First-principles data

Within rev-vdW-DF2, N2H4(ads) on CH2CHCH2-precovered Ir(211) with a CH2CHCH2 areal density of 1.8 × 10^14 cm⁻² (1.09 nm² of surface per periodic cell) (remark: this method missed its lab check on clean surfaces) is found to have an adsorption energy E_ads (negative = bound) of -1.58 eV and a shift in adsorption energy vs. the clean surface (positive if weaker) of 0.50 eV.
Within LDA, K-substituted Pbca HfO2 (antipolar orthorhombic), K/(all cations) = 6.25%, compensating O vacancy site fraction = 4.69% (σ = 0, single SQS configuration, Hf30K2O61) (remark: not checked against measurements) is found to have a shortest pseudocubic lattice parameter of 4.937 Å, a middle pseudocubic lattice parameter of 5.063 Å and a longest pseudocubic lattice parameter of 5.192 Å.
A Cl atom (bonded to Mo, and to Si and Co of the surface; one of 2 alike) of intact adsorbed MoCl5 on bare CoSi2(111), ending in a Si-Co-Si trilayer (coverage 0.91 per nm²) was studied in RPBE ΔSCF on r2SCAN+rVV10 geometries (remark: not checked against measurements; at best metastable, as a reacted form is lower), where its Cl 2p3/2 BE shift (after adding the work function of the surface without adsorbates, reference: Cl attached to H in HCl vapor) equals -3.52 eV.
Within r²SCAN, an O atom (bonded to 4 Zn; 3.65 Å from the defect) at interstitial H (charge +1; as a hydroxyl; nearest metals Zn at 2.4 Å, Zn at 2.5 Å, Zn at 2.5 Å, In at 2.8 Å and Zn at 2.9 Å) in a-InZnO (In:Zn = 2:1) (remark: such values missed their lab check; a learned potential made the glass) is found to have a ¹⁷O NMR quadrupolar coupling parameter C_Q of 2.08 MHz and a quadrupole asymmetry parameter η of 0.54.